Calculated properties

formula & symmetry & system & theory & remark & result \\
\hline
gas-phase bond fission of SeO$_3$ yielding SeO$_2$ + O & - & - & r2SCAN-D4//ωB97X-D3(BJ) & not checked against measurements & bond dissociation energy at 0 K 2.23 eV \\
gaseous CoOBr2 & - & name: dibromooxocobalt & ωB97M-V//ωB97X-D3(BJ) & - & change in the anion's energy on relaxing from the neutral's geometry -0.61 eV \\
a-Al$_2$O$_3$ surface, OH coverage 7.2 nm⁻² & - & etch step *Al + *OH + HCl(g) + H2O(g) → *Al-Cl + H2O(g) + H2O(g) (HCl turning OH into H2O, with H2O as the proton's relay), periodic surface cell, 1.11 nm² in area & r2SCAN+rVV10 & not checked against measurements; one patch of a glass that a learned potential made; other bonds change too; the surface is metastable, as it has a lower form & reaction energy (from the separated reactants to the separated products) -0.45 eV; reaction energy (from the separated reactants to the adsorbed products, before desorption) -1.72 eV; desorption energy of both gaseous products 1.27 eV \\
vacuum-separated HfO$_2$ (111) slab containing 5 cation planes and constructed from the non-centrosymmetric orthorhombic structure (space group Pca2_1) & - & c as the polar axis, uptake of 4 HF per surface in a 45 Å² cell & r2SCAN+rVV10 & not checked against measurements; some molecules are loosely bound and turn easily; sensitive to the arrangement of H & vacuum level at the polarization's positive face minus that at its negative face -2.63 eV; change in ionisation energy from the bare film (from the bulk band edge, mean of both faces) 0.33 eV \\
wurtzite ZnO & P63mc & interstitial H, in the lowest form on its migration path & DFT (PBEsol) & a rival form or path lies close; not checked against measurements & relaxation volume (charge +1, Fermi level at the valence band top) 9.4 Å³; relaxation volume (charge +1, Fermi level at the conduction band bottom) 11.0 Å³ \\
single N$_2$ molecule in an interstitial position in amorphous 1:2 In-Ga oxide & - & charge 0, as an N2 molecule, with N bonded to In at 2.56 Å, and N bonded to no metal & r2SCAN meta-GGA & a learned potential made the glass & N-N bond length 1.094 Å; highest harmonic wavenumber of the defect's atoms, with the host held 2390 cm-1; mean Bader charge of that N -0.04 e \\
amorphous multicomponent oxide with In, Ga and Zn cations in a mole ratio of 5:1:6 & - & In atom (bonded to 4 O; 3.24 Å from the defect) at interstitial H (charge +1; as a hydroxyl; nearest metals Zn at 2.6 Å, In at 2.7 Å, In at 2.7 Å, In at 2.9 Å and Zn at 2.9 Å) & HSE06 on r2SCAN geometries & such values missed their lab check, which had only other elements; a learned potential made the glass & quadrupole coupling C_Q of ¹¹⁵In 304 MHz \\
the gas-phase ion-pair formation e⁻ + ZrCp2Me2 → ZrCpMe2⁺ + Cp⁻ + e⁻ & - & - & B2GP-PLYP-D3(BJ)//ωB97X-D3(BJ) & not checked against measurements & thermochemical threshold energy at 0 K 8.60 eV \\
Mo(110) with 3.6 Cl per nm² on its terrace & - & etch step *MoOCl2 + *Cl → MoOCl3(g) (the Mo is an adatom, and takes Cl from the terrace), 1.12 nm² cell & transition-state theory on RPBE//r2SCAN+rVV10 & not checked against measurements; a higher saddle may lie on the way; the products lie above the transition state; the saddle may be that of another motion & log10 of the rate constant of crossing the barrier in s⁻¹ (25 °C) -2.6; log10 of the rate constant of crossing the barrier in s⁻¹ (250 °C) 3.7; log10 of the rate constant of crossing the barrier in s⁻¹ (600 °C) 7.1 \\
amorphous SiCN:H with a hydrogen content of 21 at.% (simulation cell Si$_{46}$N$_{32}$C$_{26}$H$_{28}$) & - & reaction Si-N + NH3 → Si-NH2 + H-N of one molecule with one Si-N bond, single representative site, d(Si–N) = 1.86 Å, attacked Si coordination: 2 N + 2 C, leaving N coordination: 3 Si, ∠Si–N–Si = 117° and 128° to the breaking bond & transition-state theory on r2SCAN+rVV10 & not checked against measurements; the glass is a bond-switching model; other bonds change too; a higher saddle may lie on the way; no tunnelling or back reaction & log10 of the prefactor in s⁻¹ (including the zero-point term, 25 °C) 11.8; log10 of the prefactor in s⁻¹ (including the zero-point term, 400 °C) 11.6; log10 of the prefactor in s⁻¹ (including the zero-point term, 900 °C) 11.5 \\
SiI$_4$(ads) → SiI$_3$(ads) + I(ads) on Ni-terminated δ-Ni$_2$Si(100) (axes b < a < c) & - & - & RPBE//rev-vdW-DF2 & not checked against measurements & reaction energy (each species adsorbed separately) -1.89 eV \\
vacant O site near the boundary between Al$_2$O$_3$ and GaN(0001) & - & interface 1: amorphous Al$_2$O$_3$ on the (0001) Ga-terminated face of GaN, site 1.1 Å into the Al$_2$O$_3$, bonded to 2 Al + 1 Ga & TASK & one site in one model; includes a wider rearrangement of the stack; not converged with the cell's size; a lower structure may be missing; the same calculation in HSE06 missed its lab check & effective correlation energy U (charge +1) -0.38 eV \\
pair of neutral Sb and La atoms in vacuum & - & pair energy minus the sum of the isolated-atom energies, lowest state found & scalar-relativistic r2SCAN & not checked against measurements & interaction energy (0.8 Å apart) 772.6 eV; interaction energy (0.9 Å apart) 492.2 eV; interaction energy (1 Å apart) 319.0 eV; interaction energy (1.1 Å apart) 212.5 eV \\
ruthenium monoaluminide & Pm$\bar{3}$m & step running parallel to [011] on Al-terminated (100) terraces, unreconstructed, one layer high, from the vicinal (3 -1 1) surface with terraces 6.3 Å wide, second lowest-energy edge termination in PBEsol at midway chemical potentials, whose least coordinated atom is Al with 4 neighbours, with 1 more Al atom per period than the crystal and its terraces would have, for the Al atom with 4 neighbours within 3.09 Å & DFT (PBEsol) & - & outward displacement from the bulk site (normal to the vicinal surface) -0.26 Å; mean change in its bond lengths from the bulk -5.0 % \\
gaseous RuHF & - & name: fluorohydridoruthenium & ωB97M-V without VV10//ωB97X-D3(BJ) & not checked against measurements; a ground state's spin is unsure & mean static electronic polarizability 5.68 Å³ \\
F⁻-induced Si–C bond scission in Si(OH)$_2$F–CH$_3$ (low-k SiCOH cluster model) in aqueous solution & - & 3 added explicit waters, c(etchant) = 1 mol/L, along the associative path & LC-ωPBE-D3(BJ)/SMD//B3LYP-D4 & this method missed its lab check & Gibbs energy of the reactant complex relative to the separated reactants (25 °C) 22.5 kJ/mol; Gibbs energy of the first transition state relative to the separated reactants (Si-F forms, 25 °C) 47.2 kJ/mol; Gibbs energy of the intermediate relative to the separated reactants (adduct, 25 °C) 31.4 kJ/mol; Gibbs energy of the second transition state relative to the separated reactants (Si-C breaks and 2 H transfers, 25 °C) 188.3 kJ/mol; Gibbs energy of the product complex relative to the separated reactants (25 °C) -71.4 kJ/mol \\